We ran r²SCAN+rVV10 on the (21-34) surface of Y3InO6 (space group R-3) and found that its depth of the conduction band minimum below the vacuum level in semilocal DFT is 1.36 eV and its semilocal IP is 5.56 eV.

We ran r²SCAN+rVV10 on a tetragonal BiNd₂N(001) slab (space group P4/nmm) and found that its surface energy γ is 0.48 J m-2.